Simulation summary

Crystal; Space group; Case; Method; Remark; Result
monoclinic ZrO2; -; As(O), O site with Zr coordination number 3 and average bond distance 2.09 Å, supercell moment 0 μB for charge +7, 1 μB for charge +6; HSE06; "it has rearranged away from the named sites; one charge is never the lowest (negative U); an unsure charge correction; such values missed their lab check"; "relaxation energy (charge +7, from the geometry of charge +6) 2.27 eV; relaxation energy (charge +6, from the geometry of charge +7) 1.99 eV"
Sc diffusion in bulk Rh; -; -; r2SCAN; this method missed its lab check; "energy of the substitutional Sc above the most stable state of Sc there 0.00 eV; energy of the pair of substitutional Sc and a vacancy on Rh sites above the most stable state of Sc there 1.68 eV"
4H-SiC; P63mc; Ge on Si's site next to Mg on Si's site, on the hexagonal site of Si and the quasi-cubic site of Si, net spin 2 μB at charge 0 and 1 μB at charge -1; HISS; "the pair isn't bound at some charges; such values missed their lab check"; "vertical emission energy if radiative (electron capture at charge 0) 2.33 eV; vertical photoionization energy (electron release from charge -1) 3.19 eV; vertical emission energy if radiative (hole capture at charge -1) 0.49 eV; vertical photoionization energy (hole release from charge 0) 1.36 eV"
Mg on Ga's site with added H near the interface of Si3N4 on the polar faces of GaN; -; 5.9 Å deep in GaN, interface 1, Ga-face (0001) GaN/Si3N4; HSE06; "one site in one model; not checked against measurements"; "binding energy (positive if bound) relative to a free H atom (Fermi level at the VBM of GaN) 3.95 eV; binding energy (positive if bound) relative to a free H atom (Fermi level at mid-gap of GaN) 2.34 eV; binding energy (positive if bound) relative to a free H atom (Fermi level at the CBM of GaN) 0.74 eV"
substitutional Nb on the Si site 4.5 Å below the Mo/Si-terminated (110) surface of tetragonal MoSi2; -; -; rev-vdW-DF2; -; "height of Nb above the clean surface's top atoms -4.41 Å; displacement of Nb from the lattice site 0.14 Å; distance from Nb to the nearest Mo 2.61 Å; distance from Nb to the nearest Si 2.65 Å; Bader charge of Nb 0.87 e; largest displacement of a host atom 0.15 Å"
amorphous SiO2 surface with 4.1 OH groups per nm²; -; "band of the torsion of OH bonded to Si (mixed with the rock of CH2 bonded to C and N; the higher in wavenumber of 2 such; one mode per cell) at the reacting site after the step O-H* + SiMe3(NC4H8) → O-SiMe2(NC4H8)* + CH4, cell covering 1.5 square nanometres"; rev-vdW-DF2; "not checked against measurements; one small patch, and a learned potential made the glass; the product may have lower forms"; infrared intensity (per cell, field normal to the surface) 0.0 km/mol
one F atom replacing one O atom in a-Ga2O3; -; O site, first coordination shell in the undefected structure: 3 Ga at 1.82, 1.84, 1.89 Å; HSE06; "a learned potential made the glass; not checked against measurements; one site in one model"; Fermi level, counted upwards from the conduction band minimum, at which the ion takes two electrons and parts into a neutral O vacancy and a distant ion (charge +1) -0.16 eV
amorphous In-Ga-Zn oxide (In:Ga:Zn = 2:1:2); -; "O atom (bonded to 2 Ga and 2 Zn; 3.31 Å from the defect) at an O vacancy holding two H (charge +2; as one H on metal and a hydroxyl; the missing O was bonded to 2 In and 1 Zn; nearest metals In at 1.8 Å, Zn at 2.5 Å, Zn at 2.7 Å, In at 2.8 Å and Zn at 3.2 Å)"; LAK on r2SCAN geometries; "such values missed their lab check; a learned potential made the glass; the structure isn't a minimum in HSE06; includes a lasting rearrangement of the glass"; quadrupole coupling C_Q of ¹⁷O 1.84 MHz